Calculated properties

MACE-MPA-0 (machine-learned potential) gives BaSrZrSnO6 (F-43m) a volume of 15 Å³/atom. DFT-PBEsol predicts that ordered Ta0.75Nb0.25P (C2) has a volume of 15 Å³/atom.